DFT results

Task: estimate the r2SCAN+D3(BJ) result for Au5HCl4 in I4/mmm.
Answer: lowest optical phonon frequency at Γ (imaginary shown as negative) -476.1 1/cm

Task: estimate the MACE-MPA-0+D3(BJ) (machine-learned potential) result for rhombohedral Bi2Se3 in R-3m (at 6 GPa).
Answer: lowest optical phonon frequency at Γ (imaginary shown as negative) 55.29 1/cm

Q: What does PET-OMat-S (machine-learned potential) give for an atomically thin sheet of NbWTe4 (+1% biaxial strain in its plane)?
A: The lowest optical phonon frequency at Γ (imaginary shown as negative) is 61.34 1/cm.

Q: What does PET-OMat-S (machine-learned potential) give for InNiBr3 in Pnma?
A: The lowest optical phonon frequency at Γ (imaginary shown as negative) is 20.94 1/cm.

Q: What does GFN1-xTB (tight binding) give for GeSi5 in P3m1 (at 2 GPa)?
A: The lowest optical phonon frequency at Γ (imaginary shown as negative) is 69.76 1/cm.

Q: What does DFT (LDA) give for In2GaAsSb2 in P3m1 (at 4.5 GPa)?
A: The lowest optical phonon frequency at Γ (imaginary shown as negative) is 27.46 1/cm.

Task: estimate the DFT (r2SCAN) result for MgZnO2 in P-3m1 (+2.4% uniaxial strain along [11-20]).
Answer: lowest optical phonon frequency at Γ (imaginary shown as negative) 79.27 1/cm

Q: What does MACE-MPA-0 (machine-learned potential) give for Sc2YGaSiO8 in Cm?
A: The lowest optical phonon frequency at Γ (imaginary shown as negative) is -222.1 1/cm.